{"compound": "Ru(0001) slab with H adatoms in threefold fcc sites at full monolayer coverage", "system": "Cl atom (in ClF; bonded to F, and to Ru of the surface) of reacted ClF3 (split into ClF2 (on Ru) and F (on Ru)), 0.99 nm⁻² coverage", "method": "r2SCAN on r2SCAN+rVV10 geometries", "remark": "other products may be lower", "ground-state Bader charge of Cl [e]": 0.41, "Bader charge on core-ionised Cl, counting the hole's positive charge [e]": 0.47, "change in adsorbate Bader electron population from the ground state to the core-hole state (overestimates electron transfer)": 0.89}